DFT results

Task: estimate the r2SCAN result for a neutral H interstitial (H_{i}) in FrH2Na (P4/nmm, No. 129) (relative to the pure elements, supercell of 32 atoms) (remark: doubtful: the cell's symmetry or starting geometry may have kept it from a lower structure).
Answer: formation energy 2.20 eV

Task: estimate the LDA result for a neutral vacant Si site (VSi) (next to 10 Mo) in Mo10PSi5 (C2, No. 5) (relative to the pure elements, supercell of 32 atoms) (remark: doubtful: it includes the strain energy of another functional's geometry).
Answer: formation energy 3.32 eV

Q: What does r2SCAN give for a neutral vacant Au site (VAu) (next to 3 Ag and 9 Au) in Ag2Au5 (P-1, No. 2) (Ag-rich limit, 28-atom supercell)?
A: The formation energy is 0.57 eV.

Task: estimate the MACE-MPA-0 (machine-learned potential) result for a neutral S interstitial (S_{i}) in B2S5Sr2 (P1, No. 1) (relative to the pure elements, supercell of 36 atoms).
Answer: formation energy 0.19 eV

Q: What does r2SCAN give for a neutral Ar interstitial in ScHfSb (P4/nmm) (24-atom cell, from the pure elements)?
A: The formation energy is 5.37 eV.

Q: What does r2SCAN-L give for a neutral Na interstitial (Na_{i}) in Cs2F6NaW (Fm-3m, No. 225) (relative to the pure elements, supercell of 30 atoms) (remark: doubtful: it includes the strain energy of another functional's geometry)?
A: The formation energy is 1.39 eV.

Q: What does HSE06 give for a neutral vacant In site (VIn) (site 2 of 3) in Ag6CaIn6 (C2/m, No. 12) (relative to the pure elements, supercell of 26 atoms) (remark: doubtful: it includes the strain energy of another functional's geometry)?
A: The formation energy is 1.01 eV.

Q: What does MACE-MPA-0 (machine-learned potential) give for a neutral vacant Hf site (VHf) in Hf2O8TiZr (P-42m, No. 111) (relative to the pure elements, supercell of 24 atoms)?
A: The formation energy is 15.99 eV.

Q: What does PBEsol give for a neutral vacant S site (VS) (next to 6 Ba) in Ba3S4Sn (Pmm2, No. 25) (relative to the pure elements, supercell of 32 atoms)?
A: The formation energy is 4.26 eV.

Task: estimate the PBEsol result for a neutral vacant Tl site (VTl) in F6HSnTl (P1, No. 1) (relative to the pure elements, supercell of 36 atoms).
Answer: formation energy 3.55 eV

Q: What does PBEsol give for a neutral C interstitial in Ba3Ta2O7 (I4/mmm) (24-atom cell, from the pure elements)?
A: The formation energy is 2.43 eV.

Task: estimate the SevenNet-0 (machine-learned potential) result for a neutral H interstitial defect (H_{i}) in B4Mo2Ti3W (Amm2, No. 38) (relative to the pure elements, supercell of 30 atoms).
Answer: formation energy -0.03 eV

Task: estimate the PBEsol result for a neutral Ca interstitial (Ca_{i}) in Ca2Cu3Ge4Zn (P-4m2, No. 115) (relative to the pure elements, supercell of 30 atoms).
Answer: formation energy 2.71 eV

Q: What does r2SCAN give for a neutral vacant Nb site (VNb) in C6NbTa5 (P-3m1, No. 164) (relative to the pure elements, supercell of 48 atoms)?
A: The formation energy is 4.27 eV.

Q: What does r2SCAN give for a neutral vacant Fr site (VFr) in AgF6Fr2 (Fm-3m, No. 225) (relative to the pure elements, supercell of 36 atoms)?
A: The formation energy is 5.84 eV.

Task: estimate the r2SCAN+rVV10 result for a neutral vacant W site (VW) in Ir9NiW2 (P4/mmm, No. 123) (relative to the pure elements, supercell of 48 atoms).
Answer: formation energy 3.38 eV

Task: estimate the r2SCAN+D3(BJ)-ATM result for a neutral Be-on-As antisite (8-fold site) in RbBe4As3 (P4/mmm) (64-atom cell, from the pure elements) (remark: doubtful).
Answer: formation energy 2.59 eV

Task: estimate the HSE06 result for a neutral B interstitial defect (B_{i}) in Ag7Cu2 (C2/m, No. 12) (Cu-rich limit, 36-atom supercell) (remark: doubtful: it includes the strain energy of another functional's geometry).
Answer: formation energy 2.08 eV

Task: estimate the MACE-MPA-0 (machine-learned potential) result for a neutral vacant Zn site (VZn) (site 4 of 6) in MgO7Zn6 (Cm, No. 8) (relative to the pure elements, supercell of 28 atoms).
Answer: formation energy 4.67 eV

Q: What does r2SCAN+rVV10 give for a neutral vacant Hf site (VHf) in AsHfSbZr (P-6m2, No. 187) (relative to the pure elements, supercell of 32 atoms) (remark: doubtful: it includes the strain energy of another functional's geometry)?
A: The formation energy is 2.32 eV.

Q: What does LDA give for a neutral vacant O site (VO) in I2O4Pb3Te (C2, No. 5) (relative to the pure elements, supercell of 30 atoms) (remark: doubtful: it includes the strain energy of another functional's geometry)?
A: The formation energy is 3.41 eV.

Q: What does PET-OMat-S (machine-learned potential) give for a neutral vacant Ru site (VRu) in Ga2PtRu (P4/mmm, No. 123) (relative to the pure elements, supercell of 32 atoms)?
A: The formation energy is 0.80 eV.

Q: What does SG4 give for neutral antisite Mo on the Ru sublattice (MoRu) (next to 3 Mo, 8 Ru and 1 W) in MoRu6W (P-3m1, No. 164) (relative to the pure elements, supercell of 48 atoms) (remark: doubtful: it includes the strain energy of another functional's geometry)?
A: The formation energy is 0.49 eV.

Task: estimate the PET-OMAD-S (machine-learned potential) result for a neutral vacant Hf site (VHf) (site 4 of 4) in Al4CHf8N3 (P-3m1, No. 164) (relative to the pure elements, supercell of 48 atoms).
Answer: formation energy 3.08 eV

Task: estimate the optB86b-vdW result for a neutral vacant Mo site (VMo) (site 1 of 2) in C6Cr3Mo2W (P3m1, No. 156) (relative to the pure elements, supercell of 48 atoms) (remark: doubtful: it includes the strain energy of another functional's geometry).
Answer: formation energy 5.77 eV

Task: estimate the MS-PBEl result for a neutral Ni-on-Ru antisite in Ru2Co3NiAl6 (Pmmm) (24-atom cell, from the pure elements) (remark: doubtful: it includes the strain energy of another functional's geometry).
Answer: formation energy 0.12 eV

Q: What does WC give for a neutral vacant Ba site (VBa) (site 1 of 3) in Ba2Rh (P-3m1, No. 164) (Ba-rich limit, 36-atom supercell) (remark: doubtful: it includes the strain energy of another functional's geometry)?
A: The formation energy is 3.36 eV.

Task: estimate the mBEEF result for neutral antisite B on the Ga sublattice (BGa) in BGaMo2 (P63/mmc, No. 194) (relative to the pure elements, supercell of 32 atoms) (remark: doubtful: it includes the strain energy of another functional's geometry).
Answer: formation energy 2.08 eV

Task: estimate the r2SCAN result for a neutral vacant Hf site (VHf) (14-fold site) in Hf6In2Pt (P-62m, No. 189) (relative to the pure elements, supercell of 27 atoms).
Answer: formation energy 2.87 eV

Task: estimate the r2SCAN result for a neutral Cu vacancy in PdCu4Sb (F-43m) (24-atom cell, from the pure elements).
Answer: formation energy 0.61 eV

Q: What does r2SCAN give for a neutral Al vacancy in Hf3AlC2 MAX phase (P63/mmc) (36-atom cell, from the pure elements)?
A: The formation energy is 3.02 eV.

Task: estimate the MACE-MPA-0 (machine-learned potential) result for a neutral Ag vacancy (next to 6 Ag, 4 Au and 2 Pt) in PtAuAg2 (Pmm2) (32-atom cell, from the pure elements).
Answer: formation energy 0.89 eV